Within r2SCAN+rVV10//rev-vdW-DF2, the reaction H2* → 2 H* on Ru(0001) precovered with 0.6 cymene per nm² (1.59 nm² cell, cymene: p-cymene) (remark: the same calculation in rev-vdW-DF2 missed its lab check on clean surfaces' barriers; the clean surface's cell may differ in width; the top lies below the separated reactants or products) is found to have a transition-state energy relative to that on the clean surface, both referenced to the gas phase of 0.02 eV.